First-principles data

Crystal & Space group & Case & Functional & Remark & Result & lab value \\
\hline
ZnSnP2 & Pmc21 & - & HSE06 & - & theoretical Eg 1.4 eV & ZnSnP2 (I-42d): band gap 1.45 eV (298 K) \\
W20Ta14CsSb4 & P4/mmm & - & r2SCAN & - & crystal density 15.21 g/cm^3; energy relative to the most stable decomposition products 61 meV/atom; cohesive energy 7.32 eV atom⁻¹; electronic DOS g(EF) 0.38 per eV per atom & - \\
Sn2Ta2Ti7C6As2 & P2/m & - & r2SCAN & - & theoretical Eg 0.0 eV & - \\
Fe13O20 & I41/a & - & r2SCAN+U & - & crystal density 4.77 g/cm^3; electronic DOS g(EF) 0.308 per eV per atom & - \\
Zr10Sc9N20 & R-3m & - & r2SCAN & - & crystal density 5.73 g/cm^3; energy relative to the most stable decomposition products 54 meV/atom; cohesive energy 6.85 eV atom⁻¹; electronic DOS g(EF) 0.19 per eV per atom & - \\
Pt3Ag2Au4 & Cm & (001) surface & PET-MAD, on structures that it relaxed and DFT didn't & on the PtAgAu side of (001), O next to Ag and Pt, H to Pt & co-adsorption energy of neighbouring H2O fragments from a machine-learning interatomic potential at its own optimised geometries 0.03 eV & - \\
YbHo2N2 & P-3m1 & - & r2SCAN+D4 & - & crystal density 9.90 g/cm^3; energy relative to the most stable decomposition products 139 meV/atom & - \\
Ti3MnO8 & P2/m & - & r2SCAN+U & - & atomic volume 10 A^3/atom & - \\
Ga5Al3GeO14 & R3 & - & r2SCAN & - & atomic volume 10 A^3/atom & - \\
NiY2Si3 & P6/mmm & - & r2SCAN & - & G 81 GPa; tensile modulus 195 GPa & - \\
Co4ScB4 & P2/c & - & r2SCAN & - & crystal density 6.22 g/cm^3; energy relative to the most stable decomposition products 15 meV/atom; cohesive energy 5.72 eV atom⁻¹; electronic DOS g(EF) 0.25 per eV per atom & - \\
AlZnSe2 & P-3m1 & - & G0W0 from r2SCAN (with r2SCAN's spin-orbit coupling added) & - & theoretical spin-orbit-corrected G0W0 minimum direct gap 2.47 eV; theoretical offset of the smallest direct gap above the band gap in G0W0 with SOC 0.26 eV & - \\
InW17P2 & P4/mmm & - & r2SCAN & - & atomic volume 17 A^3/atom & - \\
SnGeP4N8 & Pc & - & r2SCAN+rVV10 & - & atomic volume 12 A^3/atom & - \\
ZnNiAs & F-43m & (210) slab & r2SCAN & on (210), nearest to Ni & activation barrier Ea for dissociative adsorption of H2(g) calculated with the r2SCAN functional 0.03 eV & - \\
α-Gd2S3 & - & - & HSE06 & - & heat of formation -2.3 eV atom⁻¹ & - \\